Computed values

Q: What does HSE03 give for cristobalite-type boron orthophosphate (under 4 GPa pressure)?
A: The calculated electronic band gap is 9.5 eV.

Task: estimate the evGW0@r²SCAN result for K2ZnZrS4 in #10.
Answer: calculated electronic band gap 2.3 eV

Q: What does HSE06 give for Sr2ScSbO6 in #87 (-0.8% (110) biaxial strain)?
A: The calculated electronic band gap is 5.7 eV.

Q: What does WC give for GaAl2BN4 in #160?
A: The calculated electronic band gap is 2.6 eV.

Q: What does DD-RSH-CAM give for SiS2 in Pna21?
A: The calculated electronic band gap is 4.8 eV.

Q: What does HSE06 give for Sr2Ag in I4/mcm?
A: The calculated electronic band gap is 0.0 eV.

Task: estimate the HISS result for AlZn3 in Pm-3m (on the lattice of AlPd3).
Answer: calculated electronic band gap 0.0 eV

Q: What does LDA give for LiZrPtIn in #216?
A: The calculated electronic band gap is 1.1 eV.